{"formula": "MoSi2-type Al₂Fe", "sg": "#139", "xc": "time-dependent LDA", "energy of the dominant peak in the electron energy-loss spectrum from time-dependent DFT [eV]": 18.8}
{"formula": "LuNaO₆Ti₂", "sg": "#31", "xc": "r2SCAN", "total magnetic moment per atom [μ_B/atom]": 0.00}